Simulation summary

Br-Si(111) surface with each top Si atom singly terminated, etch step (*Si)3SiBr + HF(g) → (*Si)3SiF + HBr(g) (HF replacing Br), computational cell spanning 1.15 nm² in the surface plane / transition-state theory on r2SCAN+rVV10 (remark: this method missed its lab check on barriers; a higher saddle may lie on the way) / common logarithm of the rate in s⁻¹ per empty site for crossing the barrier from the gas at 1 Torr and 25 °C -21.4 / common logarithm of the rate in s⁻¹ per empty site for crossing the barrier from the gas at 1 Torr and 250 °C -11.2 / common logarithm of the rate in s⁻¹ per empty site for crossing the barrier from the gas at 1 Torr and 600 °C -5.6 / log10 of the rate constant in s⁻¹ for reaction from the adsorbed state at 25 °C -16.1 / log10 of the rate constant in s⁻¹ for reaction from the adsorbed state at 250 °C -4.6
clean Si(001)-(2×1) surface, reaction SiH2Cl2(g) → SiHCl2* + H* (dissociative adsorption; SiHCl2 goes to the As atom and H to the Si atom) at the two atoms of one dimer (bare Si and bare As), cell cross-section 2.36 nm² parallel to the surface / transition-state theory on RPBE//r2SCAN+rVV10 (remark: r2SCAN+rVV10 missed its lab check on barriers) / lg(r/s⁻¹) per free surface site, gas → TS, 1 Torr, 400 °C -5.1 / lg(r/s⁻¹) per free surface site, gas → TS, 1 Torr, 600 °C -3.5 / lg(r/s⁻¹) per free surface site, gas → TS, 1 Torr, 800 °C -2.5 / lg(r/s⁻¹) per free surface site, gas → TS, 1 Torr, 1000 °C -1.8
clean Si(001)-(2×1) with one Ge atom in the nearest equivalent top-layer site not bonded to the reaction site, reaction SiH3CH3(g) → SiH2CH3* + H* (dissociative adsorption) at the two atoms of one dimer (bare Si and bare Si), cell cross-section 2.36 nm² parallel to the surface / transition-state theory on RPBE//r2SCAN+rVV10 (remark: r2SCAN+rVV10 missed its lab check on barriers) / lg(r/s⁻¹) per free surface site, gas → TS, 1 Torr, 400 °C -0.8 / lg(r/s⁻¹) per free surface site, gas → TS, 1 Torr, 600 °C -0.1 / lg(r/s⁻¹) per free surface site, gas → TS, 1 Torr, 800 °C 0.4 / lg(r/s⁻¹) per free surface site, gas → TS, 1 Torr, 1000 °C 0.7
hydrogen-covered germanium (110) surface, reaction BCl3(g) + H* → BCl2* + HCl(g) (exchange with a surface group; the two bonds swap partners) at a surface Ge atom, cell cross-section 1.36 nm² parallel to the surface / transition-state theory on HSE06-D3(BJ)//r2SCAN+rVV10 (remark: not checked against measurements) / lg(r/s⁻¹) per free surface site, gas → TS, 1 Torr, 300 °C -9.7 / lg(r/s⁻¹) per free surface site, gas → TS, 1 Torr, 400 °C -7.9 / lg(r/s⁻¹) per free surface site, gas → TS, 1 Torr, 500 °C -6.6 / log10 of the rate constant in s⁻¹ from the adsorbed state at 300 °C -2.1 / log10 of the rate constant in s⁻¹ from the adsorbed state at 400 °C 0.1 / log10 of the rate constant in s⁻¹ from the adsorbed state at 500 °C 1.7
clean Si(001)-(2×1) with one Ga atom in the nearest equivalent top-layer site not bonded to the reaction site, reaction PH3(g) → PH2* + H* (dissociative adsorption) at the two atoms of one dimer (bare Si and bare Si), cell cross-section 2.36 nm² parallel to the surface / transition-state theory on r2SCAN+rVV10 (remark: this method missed its lab check on barriers) / lg(r/s⁻¹) per free surface site, gas → TS, 1 Torr, 800 °C 4.5 / lg(r/s⁻¹) per free surface site, gas → TS, 1 Torr, 1000 °C 4.2
In0.5Ga0.5P(001) 2×2 surface under H coverage, reaction AsH3(g) + H* → AsH2* + H2(g) (exchange with a surface group; the molecule's H atom bonds to the surface group's H atom, and the rest of the molecule stays on the surface) at a surface P atom, one H atom per surface dimer, 1.28 nm² supercell / transition-state theory on HSE06-D3(BJ)//r2SCAN+rVV10 (remark: not checked against measurements; one random arrangement of the alloy) / lg(r/s⁻¹) per free surface site, gas → TS, 1 Torr, 400 °C -5.3 / lg(r/s⁻¹) per free surface site, gas → TS, 1 Torr, 550 °C -3.8 / lg(r/s⁻¹) per free surface site, gas → TS, 1 Torr, 700 °C -2.8 / log10 of the rate constant in s⁻¹ from the adsorbed state at 400 °C 1.0 / log10 of the rate constant in s⁻¹ from the adsorbed state at 550 °C 2.9 / log10 of the rate constant in s⁻¹ from the adsorbed state at 700 °C 4.3
β-Si3N4(0001) with 6.0 F and 6.0 NH per nm², etch step (*N)2(*NH)SiF + CH3F(g) → (*N)2SiF2 + *NH(CH3) (CH3F breaking the Si-N back bond (to *NH)), 1.50 nm² cell / transition-state theory on r2SCAN+rVV10 (remark: this method missed its lab check on barriers; a lower path may exist) / common logarithm of the rate in s⁻¹ per empty site for crossing the barrier from the gas at 1 Torr and 25 °C -55.1 / common logarithm of the rate in s⁻¹ per empty site for crossing the barrier from the gas at 1 Torr and 250 °C -30.9 / common logarithm of the rate in s⁻¹ per empty site for crossing the barrier from the gas at 1 Torr and 600 °C -17.8 / log10 of the rate constant in s⁻¹ for reaction from the adsorbed state at 25 °C -51.2 / log10 of the rate constant in s⁻¹ for reaction from the adsorbed state at 250 °C -24.6 / log10 of the rate constant in s⁻¹ for reaction from the adsorbed state at 600 °C -10.4
amorphous SiO2 with 4.1 OH per nm², etch step (*O)2SiF2 + COF2(g) → (*O)SiF3 + *OCOF (COF2 breaking the Si-O back bond; once the site has reacted with 1 HF), at the Si that starts bonded to F at 1.57, F at 1.58, O at 1.59 and O at 1.61 Å, whose 1.61 Å bond breaks, 1.45 nm² cell / transition-state theory on RPBE//r2SCAN+rVV10 (remark: r2SCAN+rVV10 missed its lab check on barriers; one patch of a glass that a learned potential made; one site of one small amorphous model; the surface is metastable, as it has a lower form) / common logarithm of the rate in s⁻¹ per empty site for crossing the barrier from the gas at 1 Torr and 25 °C -38.3 / common logarithm of the rate in s⁻¹ per empty site for crossing the barrier from the gas at 1 Torr and 250 °C -21.7 / common logarithm of the rate in s⁻¹ per empty site for crossing the barrier from the gas at 1 Torr and 600 °C -12.7
surface-fluorinated α-Al2O3(0001), 15.3 F nm⁻², ligand transfer F* + AlCl(CH3)2 → CH3* + AlFCl(CH3), which hands CH3 to a top Al atom (originally bonded to 3 O and 3 F), simulation cell with a 1.37 nm² cross-section parallel to the surface / transition-state theory on ωB97M-V//r2SCAN+rVV10 (remark: r2SCAN+rVV10 missed its lab check on barriers; a surface atom is also pulled from its site; the products lie above the transition state) / log10 of the pseudo-first-order rate constant in s⁻¹ per free site, from the gas at 1 Torr and 150 °C -15.9 / log10 of the pseudo-first-order rate constant in s⁻¹ per free site, from the gas at 1 Torr and 250 °C -12.8 / log10 of the pseudo-first-order rate constant in s⁻¹ per free site, from the gas at 1 Torr and 350 °C -10.7 / log10 of the rate constant (s⁻¹) from the adsorbed state at 150 °C -8.0 / log10 of the rate constant (s⁻¹) from the adsorbed state at 250 °C -4.1 / log10 of the rate constant (s⁻¹) from the adsorbed state at 350 °C -1.5
GaP (001) (2x4 mixed-dimer reconstruction, otherwise clean), reaction PH3(g) + CH3* → PH2* + CH4(g) (exchange with a surface group; the molecule's H atom bonds to the surface group's C atom, and the rest of the molecule stays on the surface) at a surface Ga atom, H on an adjacent P, 2.36 nm² surface cell / transition-state theory on HSE06-D3(BJ)//r2SCAN+rVV10 (remark: not checked against measurements) / lg(r/s⁻¹) per free surface site, gas → TS, 1 Torr, 400 °C -6.5 / lg(r/s⁻¹) per free surface site, gas → TS, 1 Torr, 550 °C -4.9 / lg(r/s⁻¹) per free surface site, gas → TS, 1 Torr, 700 °C -3.8 / log10 of the rate constant in s⁻¹ from the adsorbed state at 400 °C -1.9 / log10 of the rate constant in s⁻¹ from the adsorbed state at 550 °C 0.5 / log10 of the rate constant in s⁻¹ from the adsorbed state at 700 °C 2.2
clean InP(001) with the (2×4) mixed-dimer reconstruction, reaction Sb(CH3)3(g) → Sb(CH3)2* + CH3* (dissociative adsorption; Sb(CH3)2 goes to the In atom and CH3 to the P atom) at the two atoms of one dimer (bare In and bare P), cell cross-section 2.77 nm² parallel to the surface / transition-state theory on r2SCAN+rVV10 (remark: this method missed its lab check on barriers) / lg(r/s⁻¹) per free surface site, gas → TS, 1 Torr, 400 °C -11.3 / lg(r/s⁻¹) per free surface site, gas → TS, 1 Torr, 550 °C -8.8 / lg(r/s⁻¹) per free surface site, gas → TS, 1 Torr, 700 °C -7.1 / log10 of the rate constant in s⁻¹ from the adsorbed state at 400 °C -5.4 / log10 of the rate constant in s⁻¹ from the adsorbed state at 550 °C -2.0 / log10 of the rate constant in s⁻¹ from the adsorbed state at 700 °C 0.3
fluorinated monoclinic ZrO2(-111), with 18.0 F per nm², ligand transfer F* + GeCl4 → Cl* + GeFCl3, which hands Cl to a top Zr atom (originally bonded to 5 F and 3 O), 1.33 nm² cell / transition-state theory on r2SCAN+rVV10 (remark: this method missed its lab check on barriers; a higher saddle may lie on the way; the products lie above the transition state; the starting site has a lower form; the surface is metastable, as it has a lower form) / log10 of the pseudo-first-order rate constant in s⁻¹ per free site, from the gas at 1 Torr and 150 °C -4.7 / log10 of the pseudo-first-order rate constant in s⁻¹ per free site, from the gas at 1 Torr and 250 °C -3.7 / log10 of the pseudo-first-order rate constant in s⁻¹ per free site, from the gas at 1 Torr and 350 °C -3.0 / log10 of the rate constant (s⁻¹) from the adsorbed state at 150 °C 1.4 / log10 of the rate constant (s⁻¹) from the adsorbed state at 250 °C 3.3 / log10 of the rate constant (s⁻¹) from the adsorbed state at 350 °C 4.6
NH2/H-terminated GaN(10-10), with one NH2 per surface Ga and one H per surface N, reaction N-GaMe2* + NH3 → N-GaMe(NH2)* + CH4 (co-reactant's ligand exchange; following N-H* + GaMe3 → N-GaMe2* + CH4; the grafted Ga is bonded to one N and one NH2 of the surface), cell cross-section 0.99 nm² parallel to the surface / transition-state theory on RPBE//r2SCAN+rVV10 (remark: r2SCAN+rVV10 missed its lab check on barriers) / lg(r/s⁻¹) per free surface site, gas → TS, 1 Torr, 100 °C -22.2 / lg(r/s⁻¹) per free surface site, gas → TS, 1 Torr, 200 °C -16.7 / lg(r/s⁻¹) per free surface site, gas → TS, 1 Torr, 300 °C -13.1 / lg(r/s⁻¹) per free surface site, gas → TS, 1 Torr, 400 °C -10.6
2×2 In adatom structure of clean InN(0001), reaction H2(g) → H* + H* (dissociative adsorption; H goes to the In adatom and H to the In rest atom) at an adatom and the nearest rest atom (bare In and bare In), cell cross-section 1.30 nm² parallel to the surface / transition-state theory on r2SCAN+rVV10 (remark: this method missed its lab check on barriers; the path was followed in a higher electronic state) / lg(r/s⁻¹) per free surface site, gas → TS, 1 Torr, 400 °C 0.7 / lg(r/s⁻¹) per free surface site, gas → TS, 1 Torr, 550 °C 1.2 / lg(r/s⁻¹) per free surface site, gas → TS, 1 Torr, 700 °C 1.6
stepped 4H-SiC(0001) surface with bilayer steps, H-terminated except at the reaction site, reaction C2H2(g) → C2H2* (addition to dangling bonds; one C atom bonds to each site) at two neighbouring atoms of a step's edge (bare C and bare C), cell cross-section 2.62 nm² parallel to the surface / transition-state theory on HSE06-D3(BJ)//r2SCAN+rVV10 (remark: r2SCAN+rVV10 missed its lab check on barriers; a spin crossing wasn't calculated) / lg(r/s⁻¹) per free surface site, gas → TS, 1 Torr, 1100 °C 3.0 / lg(r/s⁻¹) per free surface site, gas → TS, 1 Torr, 1350 °C 3.2 / lg(r/s⁻¹) per free surface site, gas → TS, 1 Torr, 1600 °C 3.3
amorphous InGaZnO4 surface bearing 6.9 OH groups per nm², reaction O-SnBr3* + H2O → O-SnBr2(OH)* + HBr (co-reactant's ligand exchange; following O-H* + SnBr4 → O-SnBr3* + HBr; the grafted Sn is bonded to two O of the surface), cell cross-section 1.16 nm² parallel to the surface / transition-state theory on r2SCAN+rVV10 (remark: this method missed its lab check on barriers; a lower path may exist; one patch of a glass that a learned potential made; the barrier may be largely the molecule's release from another site; the products lie above the transition state; the saddle may be that of another motion) / lg(r/s⁻¹) per free surface site, gas → TS, 1 Torr, 200 °C -3.4 / lg(r/s⁻¹) per free surface site, gas → TS, 1 Torr, 300 °C -2.3 / lg(r/s⁻¹) per free surface site, gas → TS, 1 Torr, 400 °C -1.5 / log10 of the rate constant in s⁻¹ from the adsorbed state at 100 °C -7.7 / log10 of the rate constant in s⁻¹ from the adsorbed state at 200 °C -3.1 / log10 of the rate constant in s⁻¹ from the adsorbed state at 300 °C -0.1